Simulation summary

According to hybrid DFT (HSE06), Sr on Zr's site next to a vacancy of O in monoclinic ZrO2 (P21/c) (charge -1, spin 1/2, on the O site with 3 Zr at a mean 2.09 Å, about C1 symmetry, nucleus: O with 4 Zr at 2.17 to 2.30 Å, 2.18 Å from the atom with the most spin) has an isotropic ¹⁷O hyperfine coupling a of -23.2 MHz, an axial ¹⁷O hyperfine coupling b (A∥ = a + 2b) of -2.13 MHz, a quadrupole coupling eQVzz/h of ¹⁷O of -0.92 MHz, a field-gradient asymmetry η of 0.39, a net spin on the atom (in its Voronoi cell) of 0.017 electrons and a net s spin on the atom (in its PAW sphere) of 0.003 electrons.